First-principles data

Within MACE-MPA-0 (machine-learned potential), rhombohedral MgSiCSe (space group No. 160) is found to have a B<sub>0</sub> of 48 GPa.
trigonal In<sub>2</sub>AlAs<sub>3</sub> (space group No. 156) was studied in DFT-HSE06, where its computed bandgap energy equals 0.87 eV.